Simulation summary

| Compound | Symmetry | Theory | Result |
|---|---|---|---|
| Bi$_3$Se$_4$Br | C2/m, #12 | r²SCAN with spin–orbit coupling | band gap E$_g$ including spin-orbit coupling (r2SCAN) 0.78 eV |
| intermetallic TiV$_2$Pd$_9$ | P4/mmm, #123 | r²SCAN | electronic density of states at the Fermi level N(E$_F$) 0.55 per eV per atom |
| Pb$_2$Eu$_2$O$_7$ pyrochlore | - | r²SCAN shifted to the HSE06 gap | long-wavelength refractive index 2.20; electronic part of the relative permittivity (ε$_{el}$) 4.82; 589 nm refractive index 2.34; E$_{onset}$ (direct absorption, α = 1/μm) 2.45 eV; calculated blueshift of the absorption onset from the bandgap 0.22 eV; E$_{onset}$ (direct absorption, α = 10/μm) 3.55 eV |
| silver antimony disulfide | Fdd2, #43 | r²SCAN shifted to the HSE06 gap | calculated blueshift of the absorption onset from the bandgap 0.13 eV; E$_{onset}$ (direct absorption, α = 10/μm) 1.85 eV; optical absorption coefficient for vertical transitions at a wavelength of 589 nm 19 per μm; theoretical maximum power conversion efficiency of a 0.5 μm thick solar cell from direct absorption 28.0 % |
| intermetallic Nb$_2$PdSn | Immm, #71 | r²SCAN | Nb 4d partial density of states at the Fermi level per eV per Nb atom 1.03; Pd 4d partial density of states at the Fermi level per eV per Pd atom 0.35; Sn 5s partial density of states at the Fermi level per eV per Sn atom 0.033; Sn 5p partial density of states at the Fermi level per eV per Sn atom 0.22 |
| FrHgPo | Immm, #71 | r²SCAN+rVV10 shifted to the HSE06 gap | real part of the refractive index for E ∥ a at 589 nm 3.20; b-axis refractive index at 589 nm 2.45; index of refraction for c-polarized light (589 nm) 2.84 |
| SrB2S4 | I4/m | r²SCAN | energy separation ΔE to the next valence band 0.00 eV |
| K$_6$Au$_2$I$_3$Cl | C2/m, #12 | r²SCAN+rVV10 | ΔE$_f$ -1.26 eV/atom |